Computed values

compound  space group  case  theory  remark  result
L12 YPd3  Pm-3m  r2SCAN structure  GGA-PBEsol  -  ρ₀λ figure of merit in the constant-mean-free-path approximation 14.5 ×10⁻¹⁶ Ω m²
CaZnSi  P63/mmc  r2SCAN structure  HSE  its Fermi surface is small, so slight doping could change this greatly  a-axis ρ₀λ figure of merit in the constant-mean-free-path approximation 182 ×10⁻¹⁶ Ω m²; (ρ₀λ)_c, constant mean free path 177 ×10⁻¹⁶ Ω m²; ρλ product (constant mean free path, from the direction-averaged conductivity) 180 ×10⁻¹⁶ Ω m²
LaPdSb2  P4/nmm  DFT-r2SCAN optimised crystal structure  LAK  without dispersion, so weakly bound layers or chains may lie too far apart  a-axis ρ₀λ figure of merit in the constant-mean-free-path approximation 13.7 ×10⁻¹⁶ Ω m²; (ρ₀λ)_c, constant mean free path 63.4 ×10⁻¹⁶ Ω m²; ρλ product (constant mean free path, from the direction-averaged conductivity) 18.6 ×10⁻¹⁶ Ω m²
YNb6Sn6  P6/mmm  r2SCAN structure  r²SCAN  -  a-axis ρ₀λ figure of merit in the constant-mean-free-path approximation 42.5 ×10⁻¹⁶ Ω m²; (ρ₀λ)_c, constant mean free path 64.3 ×10⁻¹⁶ Ω m²; ρλ product (constant mean free path, from the direction-averaged conductivity) 47.9 ×10⁻¹⁶ Ω m²